Computed values

compound; space group; case; theory; remark; result
4H-SiC; P63mc; O on C's site next to Si on C's site, 4H polytype, charge +1, spin 1/2, on the hexagonal site of C and the quasi-cubic site of C, about Cs symmetry, nucleus: Si with 4 C at 1.88 to 1.89 Å, 2.94 Å from the atom with the most spin; PBEsol on HSE06 geometries; "this charge is never the stable one; the isotropic part lacks core polarization"; "²⁹Si isotropic hyperfine coupling constant -23.1 MHz; axial component b of the ²⁹Si hyperfine tensor (A∥ = a + 2b) -2.03 MHz"
initially bare amorphous HfO2 surface modified by 10.0 added HBr per nm²; -; recoil ejection of H3O from the surface, centre-of-mass kick of 6.074 eV on H3O away from the surface along its normal, not covalently bonded, O lying 1.36 Å below the highest atom, 1.19 nm² cell, 0 K, single run; r2SCAN molecular dynamics; a learned potential made the glass; "H3O displacement along the outward normal at t = 6.65 fs 0.52 Å; H3O displacement along the outward normal at t = 13.52 fs 1.04 Å; H3O displacement along the outward normal at t = 20.25 fs 1.54 Å; H3O displacement along the outward normal at t = 26.98 fs 2.02 Å; H3O displacement along the outward normal at t = 34.29 fs 2.53 Å; H3O displacement along the outward normal at t = 41.39 fs 3.00 Å"
hafnium zirconate (HfZrO4); Pc; complex formed by the O vacancy and Al at the Zr position, polar orthorhombic phase, Hf and Zr in alternate (001) planes, charge 0, spin 1/2, on the O site with 2 Hf and 2 Zr at a mean 2.19 Å, about C1 symmetry, nucleus: O with 2 Hf at 2.11 to 2.19 Å and 2 Zr at 2.19 to 2.36 Å, 4.11 Å from the atom with the most spin; PBEsol on HSE06 geometries; the sign means little, as η is near 1; C_Q(¹⁷O) 1.13 MHz
Ru2Al3; I4/mmm; Ca diffusing by the vacancy mechanism, Ru-site substitutional–vacancy pair, vacancy also on the Ru site; RPBE on r2SCAN geometries; the same calculation in r2SCAN missed its lab check; activation energy of diffusion at a fixed vacancy concentration 2.11 eV
gas-phase dissociative ionization e⁻ + SiH(NMe2)2 → SiH(NMe2) + NMe2⁺ (rearranged) + 2 e⁻; -; -; r2SCAN-D4//ωB97X-D3(BJ); not checked against measurements; reaction threshold energy from thermochemistry at 0 K 8.23 eV
reaction Al(CH3CH(CH2)CH3)* + H* → Al* + CH3CH(CH3)CH3* on Al/Cu-terminated θ-CuAl2(101); -; -; rev-vdW-DF2; this method missed its lab check; ΔE‡ from the separately adsorbed reactants 1.55 eV
a-InGaO (In:Ga = 1:5); -; "O atom (bonded to 3 Ga; 2.95 Å from the defect) at interstitial H (charge +1; as a hydroxyl; nearest metals Ga at 2.4 Å, Ga at 2.5 Å, Ga at 2.6 Å, In at 2.8 Å and Ga at 2.8 Å)"; LAK on r2SCAN geometries; "such values missed their lab check; a learned potential made the glass"; ¹⁷O quadrupole coupling constant (C_Q) 5.15 MHz
free-standing HfO2 slab (parent phase: monoclinic P21/c, orientation: (-111), cation layers: 6); -; lutetium doping in the second cation plane, 2 Lu in place of Hf plus 1 O vacancy per 44 Å², bare surfaces; one-shot HSE06 on r2SCAN+rVV10 orbitals and geometries; "not checked against measurements; includes a move of the O vacancy to the surface; the k-mesh can miss a band edge; 4f levels left out"; "E_EA at the dopant-side face 1.65 eV; electron affinity of the far surface 2.45 eV"
reaction Si(OSiH3)(OH)2-OH + HO2⁻ (aq, Si-O cleavage, anion O-O bond kept, SiO2 cluster model); -; associative pathway, 3 additional explicit waters, etchant concentration 1 mol/L; B3LYP-D4/C-PCM; this method missed its lab check; free energy rise between the two structures that determine the ωB97M-V barrier (25 °C) 85.8 kJ mol⁻¹
a-InGaZnO4 at a low density of 4.75 g/cm³; -; "Zn atom (bonded to 3 O; to 5 O without the defect; 2.56 Å from the defect) at an O vacancy holding two H (charge 0; as two H on metals; the missing O was bonded to 2 In, 1 Ga and 1 Zn; nearest metals In at 2.0 Å, Ga at 2.3 Å, Zn at 2.6 Å, In at 2.6 Å and Zn at 3.5 Å)"; DFT (r2SCAN); "such values missed their lab check; a learned potential made the glass; includes a lasting rearrangement of the glass"; "⁶⁷Zn quadrupolar coupling constant C_Q -44.4 MHz; quadrupolar asymmetry parameter η_Q 0.88"
2H-WS2 (space group P63/mmc) with Cl replacing 1% of the S atoms (3.7×10²⁰ cm⁻³); -; bulk layered material, dopants in the neutral charge state, periodically repeated, pristine-host r2SCAN+rVV10 cell, Cs (m) point symmetry at the dopant site, without SOC; r2SCAN on r2SCAN+rVV10 geometries; "not checked against measurements; another form is close in energy, and other methods may prefer it"; "computed mean height above the valence band edge of the majority-spin impurity band in the forbidden gap 0.76 eV; computed lower edge of the majority-spin in-gap impurity band relative to the VBM 0.72 eV; computed majority-spin in-gap impurity band maximum above the valence band edge 0.78 eV; degree of filling of the spin-majority impurity band in the forbidden gap 100 %; proportion of the impurity-induced majority-spin gap states residing on chlorine 11 %; contribution of the atoms neighboring Cl to the majority-spin in-gap impurity band 58 %"
uncovered (111) face of platinum; -; Hf atom (bonded to 3 N and 5 C) of intact adsorbed HfCp(NMe2)3, adsorption density 0.94 nm⁻²; RPBE ΔSCF on r2SCAN+rVV10 geometries; "its lab check passed, but had no case like this; its calibration, in a metal, may not carry over; less sure for a transition metal in a compound"; Hf 4f7/2 core-level binding energy relative to E_F (calibrated against one experimental peak) 16.02 eV
amorphous Ga-Zn oxide (Ga:Zn = 1:2); -; "O atom (bonded to 1 Ga and 3 Zn; 3.91 Å from the defect) at an O vacancy (charge 0; the missing O was bonded to 3 Ga and 1 Zn; nearest metals Ga at 1.6 Å, Ga at 1.7 Å, Ga at 2.1 Å, Zn at 2.4 Å and Ga at 3.1 Å)"; HSE06 on r2SCAN geometries; "such values missed their lab check; a learned potential made the glass"; ¹⁷O quadrupole coupling constant (C_Q) 2.61 MHz
the second intermediate in the aqueous cleavage of the Si-N bond of Si(NHSiH3)(NH2)2-NHSiH3 (a cluster model of silicon nitride) by H2F3⁻; -; "3 further explicit waters, etchant at 1 mol/L, associative path; at this point: adduct"; ωB97M-V/SMD//B3LYP-D4; -; "Wiberg bond order (WBO) of the silicon–nitrogen bond to the leaving group 0.79; IAO charge on the central Si atom 1.77 e; IAO-derived partial atomic charge on the N being displaced -1.17 e; Si-F Wiberg bond order (new bond) 0.46"
a-In–Ga–Zn–O with cation ratio In:Ga:Zn = 1:3:2; -; "O atom (bonded to 1 In, 1 Ga and 2 Zn; 2.51 Å from the defect) at an O vacancy (charge +2; the missing O was bonded to 2 Ga and 1 Zn; nearest metals Ga at 1.9 Å, Zn at 2.1 Å, Ga at 2.6 Å, Ga at 3.2 Å and Zn at 3.3 Å)"; LAK on r2SCAN geometries; "such values missed their lab check; a learned potential made the glass"; ¹⁷O quadrupole coupling constant (C_Q) -2.11 MHz
aqueous cleavage of the Si-B bond of SiF3-BH3⁻ (a cluster model of boron-doped silicon) by F⁻; -; associative pathway, 3 additional explicit waters, etchant concentration 1 mol/L; r2SCAN-D4/SMD//B3LYP-D4; "this method missed its lab check; continuum solvation is poor at so high a charge"; Gibbs free energy change from the separated reactants to the product complex at 25 °C -73.2 kJ mol⁻¹
one Zr atom on free-standing monolayer 1T-TiS2 with two S vacancies, one in each face and as close as they can be; -; -; r2SCAN+rVV10; "this method missed its lab check; the empty opening is metastable"; "saddle-point energy for passing through, measured from the free-atom limit -5.32 eV; formation energy of the pass-through transition state, referenced to bulk Zr 0.64 eV; energy at the through-sheet saddle point with respect to an adatom on the defect-free sheet 1.06 eV"
c-diindium trioxide; -; complex formed by Si at the In position and Ga at the In position, charge +1, C1 symmetry, local vibrational mode: the 3rd highest of 4 found about its light atoms; DFT (r2SCAN); its lab check passed, but had no case like this; "harmonic frequency 736 cm^-1; harmonic LVM frequency ω with ³⁰Si instead of ²⁸Si as the defect Si atom 725 cm^-1"
loss of one H atom from adsorbed CH3CH2OH to the Ir(111) surface, leaving CH2CH2OH* and H*, at a CH2CHCH2 precoverage of 2.9 per nm²; -; periodic surface cell of 1.03 square nanometres; harmonic transition-state theory on optB88-vdW//rev-vdW-DF2; the same calculation in rev-vdW-DF2 missed its lab check on clean surfaces' barriers; "log10 of the forward rate constant in s⁻¹ at 200 °C 1.1; log10 of the forward rate constant in s⁻¹ at 300 °C 2.8; log10 of the forward rate constant in s⁻¹ at 400 °C 4.0; log10 of the backward rate constant in site⁻¹ s⁻¹ at 300 °C and unit coverages 5.0"
a-In–Ga–Zn–O with cation ratio In:Ga:Zn = 5:1:3; -; "O atom (bonded to 1 In, 1 Ga and 1 Zn; 2.64 Å from the defect) at an O vacancy (charge 0; the missing O was bonded to 1 In, 1 Ga and 1 Zn; nearest metals Ga at 1.4 Å, Zn at 1.6 Å, In at 2.1 Å, Zn at 3.3 Å and Zn at 3.4 Å)"; DFT (r2SCAN); "such values missed their lab check; a learned potential made the glass"; "¹⁷O quadrupole coupling constant (C_Q) 4.07 MHz; quadrupolar asymmetry parameter η_Q 0.24"
BN; F-43m; B on N's site, net spin 2 μB at charge 0 and 1 μB at charge -1; hybrid DFT (HSE06); the spin is unsure; "(0/-1) level relative to the valence band maximum 2.54 eV; (0/-1) level's depth below the conduction band minimum 3.25 eV"
H-decorated V_O near the interface between amorphous Al2O3 and the (-201) face of β-Ga2O3; -; 0.7 angstroms inside the Al2O3 (amorphous) from interface 2; HISS; "one site in one model; not checked against measurements"; "binding energy E_b referenced to an isolated H atom, positive for a bound state, with the defect charge unchanged at +1 3.54 eV; binding energy (positive if bound) relative to a free H atom (Fermi level at the CBM of β-Ga2O3) 2.65 eV"
unpassivated monoclinic ZrO2(-111) surface; -; "reaction ZnEt* → Zn* + Et* (further dissociation; following ZnEt2 → ZnEt* + Et*; the grafted Zn is bonded to one O of the surface), 1.33 nm² simulation cell"; HSE06-D3(BJ)//r2SCAN+rVV10; not checked against measurements; net energy change on reaction, ΔE 2.10 eV
initially bare W(110), after adding 14.2 F per nm²; -; one impact of a neutral 15 eV Ar atom, incident along the normal, aimed at a point 0.1 Å from the middle of the widest gap between the top atoms, on a line that passes 1.92 Å from F 1.6 Å above the top and 1.74 Å from F 1.2 Å above the top, slab at 0 K; PBEsol on r2SCAN geometries; "not checked against measurements; one trajectory, not a mean"; ΔE from the pre-impact slab and free projectile to the relaxed slab and everything that left it, at rest 0.48 eV
metal-insulator-metal structure with Pt(111) electrodes and an amorphous HfO2 dielectric; -; "Pt atom (bonded to 1 N at 1.96 Å, 7 Pt at 2.71 to 2.83 Å and 1 Hf at 3.50 Å; bonded to the added N; in the electrode's outer plane) at interstitial N (0.9 Å outside the electrode's outer plane) in a stack"; LAK ΔSCF on r2SCAN geometries; "atoms' shifts narrowly missed their lab check; one small model of the interface; the stack has a lower, rebuilt form"; E_B(Pt 4f, with defect) − E_B(Pt 4f, same atom without defect) 0.80 eV
a-In–Ga–Zn–O with cation ratio In:Ga:Zn = 1:4:1; -; "Zn atom (bonded to 4 O; 3.45 Å from the defect) at an O vacancy (charge 0; the missing O was bonded to 1 In, 1 Ga and 1 Zn; nearest metals In at 2.3 Å, Zn at 2.3 Å, Ga at 2.6 Å, Ga at 2.6 Å and Zn at 3.2 Å)"; DFT (r2SCAN); "such values missed their lab check; a learned potential made the glass; it may ionize in a larger cell; includes a lasting rearrangement of the glass"; "⁶⁷Zn quadrupolar coupling constant C_Q -5.2 MHz; quadrupolar asymmetry parameter η_Q 0.31"
amorphous In-Zn oxide (In:Zn = 5:1); -; "Zn atom (bonded to 4 O; 2.36 Å from the defect) at interstitial H (charge +1; as a hydroxyl; nearest metals Zn at 2.4 Å, In at 2.6 Å, In at 2.7 Å, In at 3.0 Å and In at 3.1 Å)"; LAK on r2SCAN geometries; "such values missed their lab check; a learned potential made the glass"; ⁶⁷Zn quadrupolar coupling constant C_Q -15.5 MHz
CH3 loss from Al(acac)(CH3)2* giving Al(acac)(CH3)* + CH3* on Ni(111); -; acac: acetylacetonate; harmonic transition-state theory on optB88-vdW//rev-vdW-DF2; "the same calculation in rev-vdW-DF2 missed its lab check on barriers; a pose with a barely broken bond is lower; DFT didn't follow the whole path"; "log10 of the forward rate constant in s⁻¹ at 200 °C 9.9; log10 of the forward rate constant in s⁻¹ at 300 °C 10.2; log10 of the forward rate constant in s⁻¹ at 400 °C 10.5"
additional antimony atom in the amorphous Ru50Ta50 matrix; -; inserted into the largest voids, then relaxed, average over sites; DFT (r2SCAN); a learned potential made the glass; "Bader effective charge of Sb at the easiest hop's saddle, positive for electron loss -0.34 e; atomic volume of Sb from Bader analysis, saddle point of the easiest hop 19.8 Å³; magnetic moment of Sb at the saddle point of the jump with the lowest migration barrier 0 Bohr magnetons; d_NN(Sb) at the saddle point of the lowest-barrier hop 2.53 Å"
a-GaZnO (Ga:Zn = 1:1); -; "O atom (bonded to 2 Ga and 1 Zn; 3.96 Å from the defect) at interstitial H (charge -1; as H on metal; nearest metals Zn at 1.7 Å, Zn at 1.7 Å, Ga at 3.1 Å, Ga at 3.2 Å and Ga at 3.4 Å)"; HSE06 on r2SCAN geometries; "such values missed their lab check; a learned potential made the glass; usually not the lowest form at this charge; the sign means little, as η is near 1"; ¹⁷O quadrupole coupling constant (C_Q) -4.43 MHz
gas-phase reaction [ZnMe(OMe)]2 → 2 ZnMe(OMe); -; -; a collision-limit estimate on ωB97M(2)//PBE0-D3(BJ); not checked against measurements; "log10 of the upper limit to the high-pressure-limit rate constant (s⁻¹) at 200 °C 1.2; log10 of the upper limit to the high-pressure-limit rate constant (s⁻¹) at 300 °C 4.2; log10 of the upper limit to the high-pressure-limit rate constant (s⁻¹) at 400 °C 6.4"
Ge(110) with a monolayer of H (one on each outermost Ge atom); -; etch step (*Ge)(*GeH)2GeBr + H2O(g) → (*Ge)(*GeH)GeBr(OH) + *GeH2 (H2O breaking the Ge-Ge chain bond), lateral cell size: 1.36 nm²; transition-state theory on rev-vdW-DF2//r2SCAN+rVV10; r2SCAN+rVV10 missed its lab check on barriers; "common logarithm of the rate in s⁻¹ per empty site for crossing the barrier from the gas at 1 Torr and 25 °C -34.4; common logarithm of the rate in s⁻¹ per empty site for crossing the barrier from the gas at 1 Torr and 250 °C -18.6; common logarithm of the rate in s⁻¹ per empty site for crossing the barrier from the gas at 1 Torr and 600 °C -10.0; log₁₀ of the surface reaction rate constant k (s⁻¹) from the adsorbed state at 25 °C -28.8; log₁₀ of the surface reaction rate constant k (s⁻¹) from the adsorbed state at 250 °C -11.9"